* SrCu3InTe4 in #40: r²SCAN computed band gap 1.0 eV
* Sc2TaFe2 in #65: PBEsol lowest optical phonon at the zone centre (negative if imaginary) 59.91 cm⁻¹
* La2Pt2O7 in #227: HSE06 energy of formation -2.0 eV/atom
* Sr3PtIn3Sn2 in #189, +1% uniaxial deformation along [0001]: HSE06 computed band gap 0.0 eV
* HgZn3Se3Te in #156: Stillinger-Weber (force field) elastic constant C44 20.63 GPa, Poisson's ratio (Hill average) 0.336, longitudinal speed of sound in a polycrystal 3.982 km/s, transverse speed of sound in a polycrystal 1.980 km/s, elastic Debye temperature 225.8 K
* ZrMo2O8 in #164, -1% uniaxial deformation along [1-100]: HSE06+D3 mean transverse strain 0.536 %
* HfNbSi4C6 in #8: r²SCAN density of states within about 0.4 eV of the Fermi level 0.298 states/eV per atom
* Sb4N6O in #58: r²SCAN energy of formation 0.6 eV/atom
* HfTi4C5 in R-3m: LDA density of states within about 0.2 eV of the Fermi level 0.154 states/eV per atom
* Pb7S6Te in #166: PET-MAD-S 1.6 (machine-learned potential) volume 28 Å³/atom
* SbSe2 in #164: LDA computed band gap 0.0 eV
* HfScRu in Pmmm, +1.5% uniaxial strain along [010], other dimensions held: PBEsol density of states within about 0.4 eV of the Fermi level 0.811 states/eV per atom, energy relative to the unstrained cell 2.557 meV/atom, uniaxial stress, positive in tension 3.146 GPa
* Ta8Ge in #139: PET-OMat-S (machine-learned potential) volume 18 Å³/atom
* CdZrN2 in #141: LDA mean electron mass 0.21 m_e
* Co3Si2 in R-3m: PBEsol+DMFT largest lasting moment of a d shell in the paramagnet 0.204 μB, largest instantaneous moment of a d shell 1.380 μB, mass enhancement of the quasiparticles 1.454
* InGaB2As4 in #8, external pressure of 10 GPa: r²SCAN onset of strong absorption (10 per μm) 2.542 eV, reflectance at 589 nm 34.30 %, refractive index at 589 nm 3.819, refractive index at 193 nm 1.841, extinction coefficient at 193 nm 3.069